(101)-oriented α-cristobalite SiO₂ with a single-silanol surface concentration of 4.9 × 10¹⁴ cm⁻², C atom (bonded to 2 H, O and C; one of 3 alike) of intact adsorbed Al(OEt)3, at a coverage of 0.61/nm²
functional: PBEsol ΔSCF on r2SCAN+rVV10 geometries
remark: not checked against measurements
core-level C 1s binding-energy shift (relative to C bonded to 2 H, O and C in gaseous Al(OEt)3): -0.36 eV